formula  symmetry  theory  result
C₅H₅CoN₂S₂  No. 14  r²SCAN+rVV10 shifted to the HSE06 gap  refractive index at long wavelengths 2.07; electronic permittivity 4.29; refractive index at 589 nm 2.20; birefringence at long wavelengths 0.465; birefringence at 589 nm 0.603; Abbe number 8.9
Mg₂NiP₂Rh  No. 72  r²SCAN  states at the Fermi level 0.48 per eV per atom
Hf4AuGaC2  P-6m2  r²SCAN  absorption of a small sphere in water (400 to 700 nm) 17 μm²/μm³; absorption of a small sphere in water (700 to 1350 nm) 6.4 μm²/μm³
BCrMn  No. 15  r²SCAN  nearest neighbours (B–B) 1.89 Å; nearest neighbours (Cr–B) 2.18 Å; nearest neighbours (Mn–B) 2.18 Å
BaMo3As3  P63/m  r²SCAN  mean interband ε2 from 800 to 2500 nm 11
CaSc4Ir5  P4/mmm  r²SCAN  colour CIELAB (L*) 79; colour CIELAB (a*) 3; colour CIELAB (b*) 25; colour CIELAB (C*) 26
Hf₂Rh₉Ti  No. 123  r²SCAN  unscreened plasma energy of free electrons 5.62 eV; least unscreened plasma energy over polarisations 5.26 eV; lowest plasmon 10.07 eV; plasmonic quality −ε1/ε2 at 633 nm 0.14; sunlight absorbed by an opaque piece 36 %; daylight through a 10 nm film 16 %
CaIn2P2  P63/mmc  r²SCAN  electron density of states mass 0.60 m_e; effective density of conduction states at 300 K 1.2e+19 per cm³; distance to the next conduction band 0.16 eV; hole mass 0.22 m_e; hole density of states mass 0.38 m_e; effective density of valence states at 300 K 5.8e+18 per cm³